crystal & space group & system & functional & result \\
\hline
SrSO4 & P21/c & (100) surface, against: SiC & r²SCAN & semilocal ionisation energy 7.78 eV; semilocal electron affinity 0.89 eV \\
yttrium scandium iridium oxide (Y2ScIrO6) & P2_1/c & - & HSE06 & computed band gap 3.69 eV \\
ordered CdIn0.5Ga0.5GeN3 & Pna2_1 & - & r²SCAN & electronic permittivity by r2SCAN 6.27 \\
HgW2Se2S2 & R-3m & - & r²SCAN & shear modulus 23 GPa; Young's modulus 58 GPa \\
RbAcTa2O7 & P4/mmm & - & HSE06 & computed least direct gap 4.16 eV; computed band gap with spin-orbit coupling 3.84 eV \\
strontium lead oxide (Sr3PbO4) & R3m & - & HSEsol & computed least direct gap 2.89 eV; computed band gap with spin-orbit coupling 2.13 eV; density 6.57 g/cm³; energy above competing phases 16 meV/atom \\
iridium(III) sulfate (Ir2(SO4)3) & Ia-3d & - & HSE06 & computed band gap 3.85 eV \\
potassium cobalt tantalum nitride (K3Co2TaN4) & P-1 & - & r²SCAN & shear modulus 17 GPa; Young's modulus 45 GPa \\
Sc5CoGa2 intermetallic & Pbam & (110) facet & r²SCAN & surface energy 1.38 J/m² \\
ScTa2O5N & P2_1/c & - & HSE06 & computed band gap 3.81 eV \\
potassium bismuth niobium oxide (K12BiNb3O16) & R3m & - & r²SCAN & formation energy -2.12 eV per atom \\
cesium scandium sulfide (CsSc2S3) & P-3m1 & (01-13) facet & PBEsol & surface energy 0.50 J/m² \\